Computed values

r2SCAN+rVV10 run on clean RuAl(110) slab, C atom (bonded to 3 H and S) of intact adsorbed MeSH, adsorbed at a surface density of 1.00 × 10¹⁴ per cm² (remark: at best metastable, as a reacted form is lower) finished: d(C–H) = 1.09 Å, d(C–S) = 1.83 Å, height above the topmost non-hydrogen atom of the adsorbate-free surface = 3.3 Å